First-principles data

| crystal | space group | observed | theory | remark | calculated density [g cm⁻³] |
|---|---|---|---|---|---|
| CaFMgMnO4 | C2/c, no. 15 | - | r2SCAN+U | - | 3.47 |
| AuNi2Pd6 | C2/m, no. 12 | - | r²SCAN | - | 12.2 |
| Ba2MnSe6Ti | P-3m1, no. 164 | - | r2SCAN+rVV10 | elastically unstable | 5.56 |
| PdBi | Cmc21 | PdBi (sobolevskite, P63/mmc): density = 11.88 g/cm³ (X-ray density) | r²SCAN | - | 12.2 |
| Au4Ba2Sn3Zn | P-4m2, no. 115 | - | r²SCAN | - | 9.70 |
| F8SnY2 | C2/m, no. 12 | - | r²SCAN | elastically unstable | 5.10 |
| CeCl3·7H2O | P-1, no. 2 | density = 2.25 g/cm³ | r2SCAN+rVV10 | - | 2.37 |
| Ag3AsSe4 | I-42m, no. 121 | - | r2SCAN+rVV10 | - | 5.78 |